Calculated properties

r2SCAN+SOC run on Cr3Si-type trimolybdenum silicide (remark: doubtful: the k-mesh, or the interpolation on it, may be too coarse) finished: DOS within ~0.4 eV of E_F = 0.462 states/eV per atom
optPBE-vdW run on ZnPbSbF (P4/nmm) finished: DOS within ~0.4 eV of E_F = 0.173 states/eV per atom
DFT-PBEsol run on Mg4Ag6InHg (P2/m), 1 + 1 superlattice finished: DOS within ~0.4 eV of E_F = 0.241 states/eV per atom
DFT (LDA) run on AlMgB4 (P6/mmm), 2 + 2 superlattice finished: DOS within ~0.4 eV of E_F = 0.111 states/eV per atom
rVV10 run on HfLi2Au2Hg (Cm) finished: DOS within ~0.4 eV of E_F = 0.399 states/eV per atom
DFT-r2SCAN run on LaRhBC (P4/nmm) finished: DOS within ~0.4 eV of E_F = 0.607 states/eV per atom
DFT-r2SCAN run on Ti2ON (P-62m), 2 + 2 superlattice finished: DOS within ~0.4 eV of E_F = 0.460 states/eV per atom
DFT (LDA) run on GaAlRh2 (R-3m), 2 + 2 superlattice finished: DOS within ~0.4 eV of E_F = 0.421 states/eV per atom
optB88-vdW run on NbTiC (P3m1), 1 + 1 superlattice finished: DOS within ~0.4 eV of E_F = 0.801 states/eV per atom
HISS+SOC run on Al4PtRh2 (R-3m) finished: DOS within ~0.4 eV of E_F = 0.214 states/eV per atom
DFT-PBEsol run on NaCl-type zinc sulfide finished: DOS within ~0.4 eV of E_F = 0.266 states/eV per atom
DFT-HSE06 run on NiCo3 (P4/mmm) finished: DOS within ~0.4 eV of E_F = 0.413 states/eV per atom, degree of spin polarisation around E_F = -54.03 %, largest atomic spin magnetic moment = 1.993 μ_B
vdW-DF2 run on Ru3V2Ge2 (R3m) finished: DOS within ~0.4 eV of E_F = 0.331 states/eV per atom
DFT-r2SCAN run on Fe3Co3Pt2 (P21/m), 2 + 2 superlattice finished: DOS within ~0.4 eV of E_F = 0.772 states/eV per atom, degree of spin polarisation around E_F = -67.92 %, largest atomic spin magnetic moment = 2.962 μ_B
SCAN+rVV10 run on NbZrC (P-3m1), 2 + 2 superlattice finished: DOS within ~0.4 eV of E_F = 0.686 states/eV per atom
DFT-r2SCAN run on Nb2SiC (P63/mmc) finished: DOS within ~0.4 eV of E_F = 0.351 states/eV per atom